First-principles data

When a (110) slab of Ba3Sc2Bi4 in C2/m, no. 12 (13.8 Å film) is calculated with HSE, the E_vac − E_CBM is 2.70 eV.